{"formula": "tetragonal La4GeS3", "sg": "I4/mmm", "xc": "r²SCAN+rVV10", "La-5d N(E_F) per eV per La atom": 0.50, "La-4f N(E_F) per eV per La atom": 0.11, "Ge-4s N(E_F) per eV per Ge atom": 0.004, "Ge-4p N(E_F) per eV per Ge atom": 0.24, "S-3p N(E_F) per eV per S atom": 0.044}
{"formula": "tetragonal SrPt2InSi", "sg": "P4/nmm", "xc": "DFT (r2SCAN)", "Bader partial charge averaged over Sr sites [e]": 1.44, "Bader partial charge averaged over Pt sites [e]": -1.41, "Bader partial charge averaged over In sites [e]": 0.38, "Bader partial charge averaged over Si sites [e]": 1.00}
{"formula": "orthorhombic AgBiPtS3", "sg": "P2_12_12_1", "xc": "r²SCAN shifted to the HSE06 gap + SOC", "RI (long-wavelength limit)": 3.48, "optical dielectric constant": 12.1, "index of refraction n for 589 nm light": 4.14, "birefringence Δn at long wavelengths": 0.351, "optical anisotropy Δn (589 nm)": 0.368, "direct absorption onset at α = 1 μm⁻¹ [eV]": 1.34}
{"formula": "orthorhombic Ca3Al2P4", "sg": "Pnnm", "xc": "DFT (r2SCAN)", "elastic stiffness C44 [GPa]": 57.0, "elastic stiffness C55 [GPa]": 46.4, "elastic stiffness C66 [GPa]": 34.6}
{"formula": "monoclinic Sc4Ag3Zn2", "sg": "C2/m", "xc": "DFT (r2SCAN)", "volume per atom [Å³ per atom]": 19}
{"formula": "tetragonal ScTiRu2", "sg": "P4/mmm", "xc": "DFT (r2SCAN)", "colour parameter L*": 80, "color coordinate a*": -1, "color parameter b*": 0.00, "C*": 1}
{"formula": "monoclinic Y2ZnAl2", "sg": "C2/m", "xc": "DFT (r2SCAN)", "EFG V_zz (Zn) [×10²¹ V/m²]": 3.38, "zinc electric field gradient (EFG) asymmetry parameter": 0.41, "magnitude of the Zn quadrupole coupling constant [MHz]": 9.96, "maximum zinc nuclear quadrupole resonance (NQR) frequency [MHz]": 2.90}
{"formula": "hexagonal GdZnAl", "sg": "P6_3/mmc", "xc": "DFT (r2SCAN)", "spectral reflectance R(λ) at 450 nm [%]": 41, "spectral reflectance R(λ) at 550 nm [%]": 48, "spectral reflectance R(λ) at 633 nm [%]": 50, "spectral reflectance R(λ) at 650 nm [%]": 50}
{"formula": "triclinic V2(HPO4)3(PO4)", "sg": "P1", "xc": "r²SCAN+U", "magnetic moment [μB per atom]": 0.0}
{"formula": "LaCu5Zn7", "sg": "Imm2", "xc": "DFT (r2SCAN)", "number of electrons in occupied 5d states per La atom": 3.1, "occupied La 5d band center relative to the Fermi level [eV]": -2.24, "number of electrons in occupied 4f states per La atom": 0.2, "occupied La 4f band center relative to the Fermi level [eV]": -2.17, "number of electrons in occupied 3d states per Cu atom": 9.8, "occupied Cu 3d band center relative to the Fermi level [eV]": -3.20}
{"formula": "KPu2F11", "sg": "Ibam", "xc": "r²SCAN+U", "magnetic moment [μB per atom]": 0.0}
{"formula": "rhombohedral Nb7Co6", "sg": "R-3m", "xc": "DFT (r2SCAN)", "number of electrons in occupied 4d states per Nb atom": 4.3, "occupied Nb 4d band center relative to the Fermi level [eV]": -2.31, "number of electrons in occupied 3d states per Co atom": 7.8, "occupied Co 3d band center relative to the Fermi level [eV]": -2.31}
{"formula": "monoclinic niobium oxydibromide", "sg": "C2", "xc": "r²SCAN+rVV10", "EFG V_zz (Nb) [×10²¹ V/m²]": -18.0, "niobium electric field gradient (EFG) asymmetry parameter": 0.15, "magnitude of the Nb quadrupole coupling constant [MHz]": 140, "maximum niobium nuclear quadrupole resonance (NQR) frequency [MHz]": 23.2, "EFG V_zz (O) [×10²¹ V/m²]": -2.43, "oxygen electric field gradient (EFG) asymmetry parameter": 0.13}
{"formula": "KYb(SO4)2", "sg": "P-1", "xc": "DFT (r2SCAN)", "volume per atom [Å³ per atom]": 13}
{"formula": "orthorhombic SiNF", "sg": "Pmn2_1", "xc": "r²SCAN+rVV10 shifted to the HSE06 gap", "refractive index along the a axis at 589 nm": 1.74, "index of refraction for b-polarized light (589 nm)": 1.61, "refractive index along the c axis at 589 nm": 1.72}
{"formula": "orthorhombic TaRuSe4", "sg": "Pmn2_1", "xc": "r²SCAN+rVV10", "spontaneous magnetization [T]": 0.001, "spin polarization ratio at the Fermi level [%]": 6}